First-principles data

ordered In0.5Al0.5Sb0.25As0.75 (space group No. 8)
functional: DFT (PBEsol)
atomic volume: 26.8 A^3/atom

CMo2 (space group P-3m1)
functional: AM05
atomic volume: 12.2 A^3/atom

GaBP2 (space group No. 115), -0.8% [100] uniaxial strain
functional: DFT (r2SCAN)
atomic volume: 15.6 A^3/atom

Cu2Au2ZrScMg2 (space group No. 115)
functional: vdW-DF3-opt2
atomic volume: 17.2 A^3/atom